Simulation summary

[HSE06] Lu5Ga3O12 in P-1: cell volume per atom = 11 Å3/atom
[r²SCAN+rVV10] Mg2C3 in Fdd2: cell volume per atom = 12 Å3/atom
[r²SCAN] Li2ClF in P4/mmm: cell volume per atom = 13 Å3/atom
[r²SCAN] Pd3Sb in I4/mmm: cell volume per atom = 16 Å3/atom